Computed values

compound  symmetry  case  method  remark  result  experiment
Ti2HfNbC4  P4mm, #99  -  LDA  -  density of states within about 0.2 eV of the Fermi level 0.246 states/eV per atom  -
MgZn3Se4  P-43m, #215  -  TASK  -  hole mass (harmonic mean over directions) 0.411 m_e  -
Al5P2As3  I-4m2  -  GFN1-xTB (tight binding)  -  shear modulus (Hill average) 31.53 GPa; Young's modulus (Hill average) 82.03 GPa; elastic constant C11 118.7 GPa; elastic constant C12 31.96 GPa; elastic constant C13 55.20 GPa; elastic constant C33 95.91 GPa  -
TaNbCu2Si4  P4mm, #99  -  PET-OMAD-S (machine-learned potential)  -  formation energy -0.5 eV per atom  -
PtPd3  P-6m2, #187  lattice parameters set to PtAu3 values  optB88-vdW  -  calculated band gap 0.0 eV  -
SrCaAu2Zn  Imm2, #44  +2% [001] uniaxial strain  HSE06  -  calculated band gap 0.0 eV  -
AgHg2InSe3S  Cm  -  GGA-PBEsol  -  transverse speed of sound in a polycrystal 1.468 km/s; elastic Debye temperature 164.1 K  -
SrO  F-43m  on the lattice of BaO  HSE06  -  calculated smallest direct gap 3.785 eV  unstrained SrO (NaCl type, Fm-3m): smallest direct gap = 5.79 eV (single crystal, 2 K, direct gap at X point)
Mg2SO  Cmmm, #65  +5.4% shear deformation between [010] and [100]  HSE06  -  calculated smallest direct gap 3.315 eV  -
RuWN  Imma, #74  -  GGA-PBEsol  without LO-TO splitting  highest zone-center phonon 511 cm⁻¹  -
WAl  P-1  on the lattice of WPt  HSE06  -  density of states within about 0.4 eV of the Fermi level 0.387 states/eV per atom  -
Pt4Si3Ge  Pm, #6  -  GGA-PBEsol  -  lowest optical phonon at the zone centre (negative if imaginary) 19.37 cm⁻¹  -
Ti2NbC2Si  P6_3mc, #186  -  r²SCAN  -  density of states within about 0.4 eV of the Fermi level 0.300 states/eV per atom  -
Al4TeSeS2  R3m  -  rVV10  -  calculated smallest direct gap 0.980 eV  -
Sr6SiGeO2  Imm2, #44  -  HSE06  -  calculated band gap 0.6 eV  -
Cd3In2GaP3Se3  Cm  +1.6% biaxial strain in the (010) plane  GGA-PBEsol  -  volume 26 Å³ per atom  -
Ag5AuCu2  I4/mmm  -  r²SCAN  -  density 11.25 g/cm³; mean distance to the nearest neighbour 2.809 Å; lattice constant a 5.617 Å; lattice constant c 8.074 Å; mean distance from the Ag site to its 12 nearest neighbours 2.824 Å  -
CrW2  C2/m, #12  -  r²SCAN  -  density 15.99 g/cm³; mean distance to the nearest neighbour 2.637 Å; lattice constant a 9.223 Å; lattice constant b 4.334 Å; lattice constant c 5.339 Å; β of the conventional cell 125.2 °  -
spinel MgTi2O4  -  +1% [001] uniaxial strain  HSE06  -  volume 11 Å³ per atom  -
Ti2AgAl3  P2/m, #10  -  PBEsol+DMFT  -  largest lasting moment of a d shell in the paramagnet 0.189 μB; largest instantaneous moment of a d shell 1.664 μB; mass enhancement of the quasiparticles 1.194  -
MoNi4  I4/m, #87  -3% (001) biaxial strain  GGA-PBEsol  -  density of states within about 0.2 eV of the Fermi level 1.096 states/eV per atom; energy relative to the unstrained cell 20.67 meV/atom; mean in-plane stress, positive in tension -10.19 GPa  -
Cd2Mg3ZnS2Se4  P1  -  WC  -  electron effective mass 0.16 electron masses  -
2H-NbS2  -  +1% [11-20] uniaxial strain  HSE06+D3(BJ)  -  lowest optical phonon at the zone centre (negative if imaginary) 44.80 cm⁻¹  -
AlInO2  I4mm, #107  +2% [110] uniaxial strain  LDA  -  mean electronic relative permittivity 4.821; long-wavelength refractive index (mean over directions) 2.196  -
YAgSe2  P2/m, #10  lattice parameters set to YAgS2 values  HSE06  -  calculated band gap 1.6 eV  -
TiMn2Ga  Fm-3m, #225  -2.4% (001) biaxial strain  r2SCAN+rVV10  doubtful  calculated band gap 0.0 eV  -
NaBeP  P-6m2, #187  -  LDA  -  elastic constant C13 6.67 GPa; elastic constant C33 80.97 GPa; elastic constant C44 14.30 GPa; Poisson's ratio (Hill average) 0.236; longitudinal speed of sound in a polycrystal 7.108 km/s; transverse speed of sound in a polycrystal 4.178 km/s  -
Cu4AlGaS6  Cm, #8  +2.4% (001) biaxial strain, out-of-plane dimension fixed  GGA-PBEsol  -  density of states within about 0.4 eV of the Fermi level 0.526 states/eV per atom; energy relative to the unstrained cell 12.65 meV/atom; mean in-plane stress, positive in tension 4.495 GPa  -
BaIn2  Imma, #74  -  SevenNet-l3i5 (machine-learned potential)  -  lowest optical phonon at the zone centre (negative if imaginary) 31.73 cm⁻¹  -
NaBeN  P6_3/mmc, #194  -  GGA-PBEsol  -  elastic constant C33 153.8 GPa; elastic constant C44 45.85 GPa; Poisson's ratio (Hill average) 0.190; longitudinal speed of sound in a polycrystal 9.054 km/s; transverse speed of sound in a polycrystal 5.604 km/s; elastic Debye temperature 854.4 K  -
Sr2ScPO6  Fm-3m, #225  -  HSE06+BSE  -  binding energy of the lowest direct exciton 0.744 eV; refractive index at 589 nm with excitons 1.997  -
KScSe2  P-3m1, #164  -  PET-OMAD-S (machine-learned potential)  -  formation energy -1.6 eV per atom  -